Simulation summary

According to transition-state theory on rev-vdW-DF2//r2SCAN+rVV10, the reaction HfCp(NMe2)3 → Hf(C5H5)(NMe2)2* + NMe2* (HfCp(NMe2)3 = (cyclopentadienyl)tris(dimethylamido)hafnium) at a full inhibitor layer of isopropanol (bound by iPrOH → C3H7O* + ½ H2; 3.4 per nm²), less one molecule per cell, on bare Cu(111) (1.48 nm² cell, gas at 10 Pa) (remark: not checked against measurements; a lower path may exist; the inhibitors move aside, over an unknown barrier; with estimated vibrations) has a log10 of the forward rate constant from the adsorbed state (s⁻¹) at 250 °C of -13.9. At the transition-state theory on rev-vdW-DF2//r2SCAN+rVV10 level, the reaction Ru(EtCp)2 → C14H17Ru* + H* (by C-H scission, on the surface's metal atoms; Ru(EtCp)2 = bis(ethylcyclopentadienyl)ruthenium) at a full inhibitor layer of p-toluidine (bound by toluidine → C7H8N* + ½ H2; 5.6 per nm²), less one molecule per cell, on bare TiN(100) (1.78 nm² cell, gas at 10 Pa) (remark: not checked against measurements; from a constrained structure, not a true saddle; the final products' energy is unknown; with estimated vibrations) shows a log10 of the site-normalised net rate (s⁻¹) at 150 °C, parallel reactions not considered of -43.6, a log10 of the site-normalised net rate (s⁻¹) at 250 °C, parallel reactions not considered of -35.4 and a log10 of the site-normalised net rate (s⁻¹) at 350 °C, parallel reactions not considered of -29.9. According to transition-state theory on r2SCAN+rVV10, the reaction MoO2Cl2 → MoOCl2* + O* at a full inhibitor layer of butanethiol (bound by BuSH → C4H9S* + ½ H2; 6.1 per nm²), less one molecule per cell, on clean W(110) (cell footprint 1.48 nm², gas pressure set to 10 Pa) (remark: not checked against measurements; from a constrained structure, not a true saddle; the rate leaves out the wait in a deeper state, so may be far too fast; the reference layer relaxed to a lower form; the top may be a constrained point on the way into the layer; with estimated vibrations) has a log10 of the rate constant of the reverse reaction in s⁻¹ at 400 °C of -13.7 and a log10 γ (γ = reaction probability per collision) at 400 °C of 0.0. At the optB88-vdW//r2SCAN+rVV10 level, the reaction O-[C2H6ClSi]* + HfCl4 → O-HfCl3* + [C2H6ClSi]Cl at a full inhibitor layer of dichlorodimethylsilane (bound by SiMe2Cl2 + H* → SiC2H6Cl* + HCl; 3.3 per nm²) on OH-terminated amorphous HfO2 (6.7 OH nm⁻²) (1.19 nm² supercell) (remark: not checked against measurements; from a constrained structure, not a true saddle; one patch of a glass that a learned potential made) shows an apparent barrier (transition state vs. separated reactants) of 1.51 eV and an activation energy Ea referenced to the adsorbed state of 2.34 eV.